Calculated properties

According to hybrid DFT (HSE06), ordered CuAlSe0.5S0.5Te (C2, no. 5) has an average volume per atom of 24 Å³/atom.